DFT results

We ran DFT (r2SCAN) on Se on O's site in InGaZnO4 (P2/m) (Ga and Zn ordered in rows, charge 0, on the O site with 1 Ga at 1.94 Å and 3 In at 2.21 to 2.23 Å) and found that its Bader charge on a single O atom at 4.2 Å from the defect centre is -1.31 e, its Bader charge on a single O atom at 4.6 Å from the defect centre is -1.30 e, its Bader charge on a single O atom at 5.2 Å from the defect centre is -1.30 e and its average Bader charge of 3 O atoms 5.3 Å from the defect center is -1.30 e. We ran RPBE on rescaled r²SCAN geometries on Ar trapped at a vacancy in Mo (Im-3m) (vacancies in equilibrium, under 1 bar of Ar, if no compound forms) (remark: not checked against measurements) and found that its base-10 logarithm of the solid solubility of argon at 100 °C in atoms per matrix atom is -120.1, its base-10 logarithm of the solid solubility of argon at 400 °C in atoms per matrix atom is -69.3 and its base-10 logarithm of the solid solubility of argon at 800 °C in atoms per matrix atom is -45.7. We ran transition-state theory on optB88-vdW//r²SCAN+rVV10 on TiCl4 adsorbed on amorphous HfO2 film surface with an areal OH density of 6.7/nm² (surface cell area 1.19 nm²) (remark: not checked against measurements; includes a surface proton's move; one patch of a glass that a learned potential made; the adsorbed molecule has a nearly broken bond) and found that its activation energy of non-dissociative desorption at 250 °C (Arrhenius) is 1.82 eV, its log10 of the molecular desorption rate constant in s⁻¹ at 150 °C is -3.3, its log10 of the molecular desorption rate constant in s⁻¹ at 250 °C is 0.8, its log10 of the molecular desorption rate constant in s⁻¹ at 350 °C is 3.6 and its log10 of the molecular desorption rate constant in s⁻¹ at 450 °C is 5.6. When the exchange of a solute Ti atom with a neighboring Rh vacancy in rhodium (Fm-3m, cubic) (migration path of 2.69 Å, initial-to-final site vector (0, 0.5, 0.5) in crystal coordinates) is calculated with RPBE + a wind-force scattering model (remark: the same calculation in r2SCAN missed its lab check; its sign is often wrong in transition metals), the wind effective valence times resistivity, K, with the current parallel to the atomic jump (negative sign for a wind force along the electron flow) is 79 μΩ cm. When the surface step RuCl4* + B* → RuCl3* + BCl* on the (0001) face of ruthenium is calculated with harmonic transition-state theory on r²SCAN+rVV10//rev-vdW-DF2 (remark: the same calculation in rev-vdW-DF2 missed its lab check on barriers; the saddle is only one stage's, and another may be higher; DFT didn't follow the whole path), the log10 k_fwd (s⁻¹ per site, unit coverages) at 200 °C is 5.3, the log10 k_fwd (s⁻¹ per site, unit coverages) at 300 °C is 6.6, the log10 k_fwd (s⁻¹ per site, unit coverages) at 400 °C is 7.5 and the lg(k_rev/s⁻¹) at 300 °C, site-normalised, unit coverages is 9.6. When the aqueous half-reaction [SnCl3(OH)(H2O)2] + 2 e⁻ ⇌ [SnCl3(OH)]²⁻ + 2 H2O is calculated with ωB97M-V/SMD//B3LYP-D4 with no outer waters and a literature proton hydration energy (remark: this method missed its lab check; the method's mean absolute error on like measurements is 0.49 V), the E°_red (vs. SHE) is 0.10 V. When the reaction O-H* + HfCl4 → O-HfCl3* + HCl on β-Si3N4(0001) surface terminated with 6.0 OH nm⁻² and 6.0 NH nm⁻² (A = 1.50 nm², P = 10 Pa) is calculated with transition-state theory on rev-vdW-DF2//r²SCAN+rVV10 (remark: not checked against measurements; the slab has a lower form), the Arrhenius activation energy for product desorption into the gas phase at 250 °C is 0.27 eV and the log10 k in s⁻¹ for the product desorption step at 250 °C is 12.1. When Mg and W co-doped wurtzite GaN (25% and 8.33% of cation sites, respectively) (zero external stress, random alloy modelled by one Ga32Mg12W4N48 SQS) is calculated with r²SCAN+rVV10, the effective coordination number of Ga is 3.8, the average bond length l_av of Ga is 1.942 Å, the effective coordination number of W is 3.9, the average bond length l_av of W is 1.871 Å, the effective coordination number of Mg is 3.8 and the average bond length l_av of Mg is 2.052 Å. When a surface Ir atom (bonded to 9 Ir, and to N of the adsorbate; 1.2 Å below the adsorbate-free surface's top heavy atom) beside adsorbed atomic N on Ir(111), with a quarter layer of O in fcc hollows (2×2) (coverage 0.98 per nm²) is calculated with r²SCAN+rVV10, the smallest bond length d(Ir–Ir) is 2.70 Å, the longest Ir–Ir bond is 2.79 Å and the length of the Ir-N bond to the adsorbed species is 1.92 Å. When the gas-phase dissociation Ti(OEt)2 → Ti(OEt) + OEt is calculated with ωB97M-V//ωB97X-D3(BJ) (remark: not checked against measurements; a ground state's spin is unsure; a structure keeps a stray imaginary mode), the dissociation energy at 0 K is 4.85 eV. We ran optB88-vdW//rev-vdW-DF2 on the reaction Pt(CH3)2(CO)2(g) + SiH3CH3(g) → PtSi(s) + 2 CO(g) + 3/2 H2(g) + 3 CH3(g) (remark: this method missed its lab check, putting depositions too far uphill) and found that its electronic energy change of the reaction, ΔE is 4.83 eV, its Δ_rG at 200 °C, p_i = 1 bar for every gas is 1.51 eV, its Δ_rG at 300 °C, p_i = 1 bar for every gas is 0.92 eV and its Δ_rG at 400 °C, p_i = 1 bar for every gas is 0.33 eV. We ran DFT (r2SCAN) on an In atom (bonded to 5 O and 1 H; to 6 O without the defect; 2.18 Å from the defect) at an O vacancy holding two H (charge 0; as two H on metals; the missing O was bonded to 4 In; nearest metals In at 2.0 Å, In at 2.2 Å, In at 2.3 Å, In at 2.6 Å and In at 3.7 Å) in amorphous In2O3 (remark: not checked against measurements; a learned potential made the glass; with the core hole its sign may differ) and found that its In 1s BE shift (initial state only) vs. mean In BE of the defect-free film is 0.07 eV and its ΔE_B(In 1s, initial state) with respect to the same site in the defect-free cell is 0.19 eV. When H interstitial in 1:3:6 (In:Ga:Zn) amorphous In-Ga-Zn oxide is calculated with HSE06 (relaxed in HSE06) (remark: a learned potential made the glass; the activation energy is too high, to judge by measurements), the std. dev. over samples of the long-range hopping barrier from the deepest site, charge +1 is 0.08 eV. When the (111) surface of HfSi (Pnma) (outer planes as cut: Hf/Hf/Si/Hf at depths of 0.0/0.3/0.6/0.7 Å, axes: 6.9 × 3.8 × 5.2 Å) is calculated with RPBE//rev-vdW-DF2 (remark: not checked against measurements), the workfunction is 3.25 eV. When Al2CuMg (Cmcm, orthorhombic) is calculated with PBEsol + Boltzmann transport (remark: the same calculation in r2SCAN missed its lab check), the electron-phonon resistivity at 295 K along [100] is 5.19 μΩ cm, the electron-phonon resistivity at 295 K along [010] is 8.15 μΩ cm, the ρ_c(295 K), phonon-limited is 4.67 μΩ cm and the phonon-limited electrical resistivity at 295 K, averaged over directions is 5.66 μΩ cm. We ran r²SCAN with HSE06 band edges on Cu_i in rhombohedral yttrium oxyfluoride (remark: a lower state may be missing; less sure for a partly filled d or f shell; an unsure finite-size correction; the carriers may be the host's own; a charge may not be stable; the host's gap may be too narrow) and found that its ε(3+/2+) − E_v is 0.58 eV and its E_c − ε(3+/2+) is 6.06 eV. When the reaction SiHCl(g) + H* → SiH2Cl* (insertion in a surface bond) at a surface Si atom on 4H-polytype SiC(11-20) covered by H (1.07 nm² supercell) is calculated with rev-vdW-DF2//r²SCAN+rVV10 (remark: not checked against measurements), the E_ads before reaction (negative = bound) is -0.73 eV and the energy of the product relative to the separated reactants is -1.90 eV. When one Pt atom on free-standing monolayer 1H-MoS2 with a vacancy of one Mo and all its six S neighbours is calculated with HSE06+rVV10 on r²SCAN+rVV10 geometries (remark: the same calculation in r2SCAN+rVV10 missed its lab check; the empty opening is metastable), the E_bind at the most favourable binding site, free-atom reference, positive when bound is 7.25 eV and the energy change from an adatom on the pristine sheet to the most stable site is -4.36 eV. We ran r²SCAN-D4//ωB97X-D3(BJ) on the gas-phase dissociative ionization e⁻ + Hmmp → (CH3)2COH⁺ + CH2OMe + 2 e⁻ (parent molecule: 1-methoxy-2-methyl-2-propanol) and found that its E_th (thermochemical, 0 K) is 9.35 eV. When the reaction Al(C2H5)2(dmap)* → Al(C2H5)2* + dmap* on Al/Ni-terminated NiAl(110) (dmap: 1-dimethylamino-2-propoxide) is calculated with optB88-vdW//rev-vdW-DF2 (remark: this method puts whole depositions too far uphill), the ΔE of reaction with adsorbates at infinite separation is 0.55 eV. We ran ωB97X-D3(BJ) on gaseous POBr (name: bromooxophosphorus) and found that its q_Hirshfeld(P) is 0.39 e, its q_Hirshfeld(O) is -0.30 e and its q_Hirshfeld(Br) is -0.09 e. When polar orthorhombic HfO2 doped with 6.25% Al (cation-site basis) with both compensating (1.56%) and uncompensated (1.56%) vacancies on the O sites (stress-free, single Hf30Al2O62 special quasirandom structure, collective polarization reversal through the nonpolar tetragonal intermediate) is calculated with DFT (LDA) (remark: the same calculation in r2SCAN+rVV10 missed its lab check; the tetragonal structure is distorted; real films switch at far lower fields), the forward intrinsic coercive field (maximum-slope estimate from the switching path) is 14.5 MV/cm and the homogeneous-switching coercive field from the path's steepest slope, backward is 8.7 MV/cm. We ran r²SCAN-D4//ωB97X-D3(BJ) on gaseous Si(CF3)Cl3 (name: trichloro(trifluoromethyl)silane) (remark: this method's mean absolute error is over its lab check's limit) and found that its adiabatic electron affinity E_ea is 1.04 eV. We ran LAK on r²SCAN geometries on a Zn atom (bonded to 5 O; 3.46 Å from the defect) at interstitial H (charge -1; as H on metal; nearest metals In at 1.8 Å, In at 1.9 Å, Ga at 3.1 Å, Ga at 3.3 Å and In at 3.3 Å) in amorphous In-Ga-Zn oxide (In:Ga:Zn = 10:1:1) (remark: such values missed their lab check; a learned potential made the glass; usually not the lowest form at this charge; includes a lasting rearrangement of the glass) and found that its ⁶⁷Zn NMR quadrupolar coupling parameter C_Q is 14.3 MHz. We ran HSE06-D3(BJ)//r²SCAN+rVV10 on the reaction Si2Cl6(g) → SiCl3* + SiCl3* (dissociative adsorption) at two bonded surface atoms (bare Si and bare Si) on otherwise H-terminated Si(110) (cell area 1.25 nm²) (remark: its k-points omit Γ, so the gap may be too wide) and found that its theoretical thin-slab E_g including surface states prior to reaction is 1.40 eV, its pre-reaction HOMO level of the slab relative to E_vac is -5.36 eV, its lowest unoccupied energy level of the starting slab with respect to vacuum is -3.96 eV, its theoretical electronic gap of the thin slab model with its surface states following the reaction and release of any volatile product is 2.47 eV, its highest occupied level of the slab relative to the vacuum level after the reaction and removal of any gaseous product is -6.07 eV and its lowest unoccupied orbital energy of the slab on the vacuum scale after the step, once any gaseous product has left is -3.60 eV. When the reaction O-WCl4* + GeH4 → O-WHCl3* + GeH3Cl (ligand swap with a co-reactant; following O-H* + WCl5 → O-WCl4* + HCl; the grafted W is bonded to one O and one OH of the surface) on SiO2(101) surface (α-cristobalite) bearing 4.9 OH/nm² as single silanols (1.63 nm² supercell) is calculated with r²SCAN+rVV10, the Bader partial charge of the reacting tungsten atom at the transition state is 2.37 e, the Bader partial charge of the reacting chlorine atom at the transition state is -0.56 e, the Bader partial charge of the reacting germanium atom at the transition state is 1.46 e and the Bader partial charge of the reacting hydrogen atom at the transition state is -0.38 e. When near-interfacial V_O in an amorphous Al2O3/InGaZnO4 bilayer, both layers amorphous (6.6 Å into the amorphous InGaZnO4 from interface 2, total charge +1, reaction: H in the O vacancy → the vacancy + H on a nearby anion) is calculated with HISS (remark: one path at one site in one model; not checked against measurements), the E_a,fwd is 1.95 eV, the backward barrier is 1.51 eV and the E_FS − E_IS is 0.43 eV. When H_i in a-Ga-Zn-O (Ga:Zn = 1:5) (charge -1, hydroxyl O bonded to Zn at 2.02, 2.06 and 2.07 Å, next O at 1.5 Å from H) is calculated with DFT (r2SCAN) (remark: a learned potential made the glass; this method's wavenumbers just missed their lab check), the harmonic O–H bond-stretching wavenumber is 2679 1/cm, the O-H bond length is 1.017 Å and the Q_B(H) is 0.64 e. We ran DFT (r2SCAN) on H interstitial near the m-HfO2(001)/a-SiO2 interface (depth of 1.5 Å in amorphous SiO2 from interface 1, 1 O neighbor(s) in charge state +1, 1 Si neighbor(s) in charge state -1) (remark: one site in one model; the H stays a proton, with its electrons on the stack's own atoms; the same calculation in HSE06 missed its lab check) and found that its Hubbard U of the defect level, U_eff, with q = 0 as the middle charge state is -2.22 eV. When the gas-phase reaction In(OMe)3 + H2O → In(OH)(OMe)2 + MeOH is calculated with ωB97M(2)//PBE0-D3(BJ) (remark: not checked against measurements), the enthalpy of reaction at 298 K is -4.9 kJ mol⁻¹. We ran r²SCAN+rVV10 on SiHMe3 adsorbed on TiN(111), with a full layer of O in the places of the next N (associative (non-dissociative) adsorption at 1.08 nm⁻²) (remark: not checked against measurements; an idealized termination) and found that its energy of adsorption, negative when adsorption is favorable is -0.35 eV. We ran rev-vdW-DF2 on breakdown of SiF(CH3)2 already adsorbed on tungsten (110) into SiFCH3* and CH3* (remark: this method missed its lab check) and found that its intrinsic activation energy of the surface step, from the adsorbed reactant is 0.52 eV.